DFT results

Within r²SCAN, Nb2Mo2O11 (space group P21/c) is found to have a bulk modulus of 131 GPa.
AgTiTa6S14 (space group P63/m) was studied in r²SCAN, where its average volume per atom equals 20 Å³/atom.
Within r²SCAN, MgGeWN4 (space group R3) is found to have a bulk modulus of 139 GPa.
PdTi2AsTe2 (space group R-3m) was studied in r²SCAN, where its modulus of elasticity in shear equals 32 GPa and its Young's modulus E equals 87 GPa.
Na2BaHgTe2 (space group P-3m1) was studied in G0W0 with spin-orbit coupling, where its computed Eg equals 2.1 eV.
Within the study of a defect in HSE06 (on r2SCAN's structures), Hf(Y) in YHf2VO8 (space group I-42m) is found to have a depth of the defect donor level from the conduction band edge (HSE06 hybrid functional) of 1.48 eV and a deepest defect level from the nearest band edge (HSE06) of 1.48 eV.
Within HSE, Sr2SbAs3O12 (space group P-31m) is found to have a magnetic moment per atom of 0.0 Bohr magnetons per atom.
a BeAlB3O7(221) slab (space group C2221) was studied in r²SCAN, where its surface energy σ equals 1.4 J/m².
a Fe5Co4Si(110) slab (space group Cmmm) was studied in r²SCAN, where its surface energy σ equals 2.8 J/m².
Ti5Sn2B8 (space group P-3m1) was studied in r2SCAN+rVV10, where its magnetic moment per atom equals 0.0 Bohr magnetons per atom.
a WMo2C2O2(11-20) slab (space group R-3m) was studied in r²SCAN, where its surface energy σ equals 3.2 J/m².
Zn2Fe3RhO8 (space group R-3m) was studied in r2SCAN+U, where its average volume per atom equals 11 Å³/atom.